Computed values

## Cl/Si(100)-(2×1) (two Cl per dimer, one on each atom), one impact of a neutral 25 eV Ne atom, normal incidence, impact parameter 1.91 Å to Si (1.2 Å below the top) and 0.14 Å to another Si (2.5 Å below the top), slab at 0 K, depths below the host's highest atom, negative above it
r2SCAN molecular dynamics results
remark: one trajectory, not a mean
potential energy change ΔV at 26.2 fs along the trajectory: 1.50 eV
potential energy change ΔV at 30.7 fs along the trajectory: 5.40 eV
potential energy change ΔV at 37.3 fs along the trajectory: 16.19 eV
potential energy change ΔV at 61.6 fs along the trajectory: 8.04 eV
potential energy change ΔV at 120.2 fs along the trajectory: 18.45 eV
potential energy change ΔV at 225.2 fs along the trajectory: 14.39 eV